We ran PBEsol on HSE06 geometries on the zinc–silicon complex (Zn_In–Si_In) in bixbyite indium(III) oxide (space group Ia-3, #206) (charge +1, spin 1/2, on the In site with 6 O at a mean 2.19 Å and the In site with 6 O at a mean 2.19 Å, about C1 symmetry, nucleus: In with 5 O at 2.09 to 2.19 Å, 4.31 Å from the atom with the most spin) (remark: a lower, rearranged state exists; the isotropic part lacks core polarization) and found that its A_iso(¹¹⁵In) is -17.1 MHz and its axial hyperfine parameter b for indium-115 (with A∥ = a + 2b) is 0.31 MHz.
We ran r2SCAN ΔSCF on r2SCAN+rVV10 geometries on a C atom (bonded to H and 2 C; one of 5 alike) of intact adsorbed benzaldehyde on O-covered Mo(110) (0.50 ML, threefold sites, 2×1) (θ = 0.89 nm⁻²) (remark: not checked against measurements) and found that its core-level C 1s binding-energy shift (relative to C bonded to H and 2 C in gaseous benzaldehyde, a mean over 5 such atoms, after adding the adsorbate-free surface's work function) is -1.74 eV, its initial-state part of the C 1s shift (relative to C bonded to H and 2 C in gaseous benzaldehyde, a mean over 5 such atoms, after adding the adsorbate-free surface's work function) is 0.16 eV and its final-state (screening) part of the C 1s shift (relative to C bonded to H and 2 C in gaseous benzaldehyde, a mean over 5 such atoms, after adding the adsorbate-free surface's work function) is -1.90 eV.
When Al(CH3)3 adsorbed on Pt(111) is calculated with rev-vdW-DF2 (remark: this method missed its lab check on binding energies; a bond is so stretched that an adsorbate may be little more than its pieces), the harmonic ΔG_ads at 200 °C, 10 Pa is -1.24 eV, the harmonic ΔG_ads at 300 °C, 10 Pa is -0.95 eV and the harmonic ΔG_ads at 400 °C, 10 Pa is -0.66 eV.
We ran DFT (r2SCAN) on a Zn atom (bonded to 4 O; 3.47 Å from the defect) at interstitial H (charge -1; as H on metal; nearest metals In at 1.9 Å, Ga at 1.9 Å, Zn at 2.0 Å, Ga at 3.1 Å and Ga at 3.3 Å) in amorphous 1:3:2 indium-gallium-zinc oxide (remark: not checked against measurements; a learned potential made the glass; usually not the lowest form at this charge; without the cell's charged background, about 0.2 eV higher per unit of positive charge; with the core hole its sign may differ) and found that its initial-state contribution to the Zn 1s binding energy shift from the average over Zn atoms in the defect-free film is 0.25 eV and its initial-state zinc 1s core-electron binding energy minus that of the same atom without the defect is 0.01 eV.
When the lithium–strontium complex (Li_i–Sr_Hf) in m-hafnia (charge 0, spin 1/2, about C1 symmetry, nucleus: Sr with 7 O at 2.27 to 2.52 Å, part of the defect, 4.43 Å from the atom with the most spin) is calculated with hybrid DFT (HSE06) (remark: this charge is never the stable one; the isotropic part lacks core polarization), the strontium-87 hyperfine tensor eigenvalue closest to zero is -6.18 MHz, the ⁸⁷Sr principal hyperfine coupling constant of intermediate magnitude is -6.19 MHz and the strontium-87 hyperfine tensor eigenvalue with the largest absolute value is -14.8 MHz.
We ran rev-vdW-DF2 on atomic Cl adsorbed on Ru/Si-terminated CsCl-type RuSi(110) precovered with 8.2 Cl per nm² (lateral cell area: 0.97 nm²) (remark: this method missed its lab check on clean surfaces; the surface itself rearranges; the layer rearranges into a higher form than its reference, and a lower one may exist; the layer has a lower arrangement that the search missed; the search may have missed a lower arrangement of the layer) and found that its adsorption energy, with more negative values meaning stronger binding is -2.33 eV and its change in E_ads with respect to the pristine surface (positive = less strongly bound) is 0.71 eV.
We ran r2SCAN+rVV10//rev-vdW-DF2 on the reaction Ni(Me-amd)2* → Ni(CH3NC(CH3)NCH2)(Me-amd)* + H* on Ni/Si-terminated NiSi(111) precovered with 2.6 Si per nm² (1.54 nm² cell, Me-amd: N,N'-dimethylacetamidinate) (remark: the same calculation in rev-vdW-DF2 missed its lab check on clean surfaces' barriers; the saddle has no imaginary mode on a rigid slab; DFT didn't follow the whole path) and found that its apparent activation barrier, referenced to the gas-phase reactant is -1.46 eV.
We ran DFT (r2SCAN) on an O atom (bonded to 3 In and 1 Ga; 2.91 Å from the defect) at an O vacancy holding one H (charge +1; as H on metal; the missing O was bonded to 3 In and 1 Ga; nearest metals Ga at 1.8 Å, In at 2.2 Å, In at 2.3 Å, In at 2.8 Å and Ga at 3.4 Å) in In-Ga-O in the amorphous phase (In:Ga at. ratio 3:1) (remark: such values missed their lab check; a learned potential made the glass) and found that its ¹⁷O quadrupole coupling C_Q (eQV_zz/h) is 1.59 MHz and its η (EFG) is 0.58.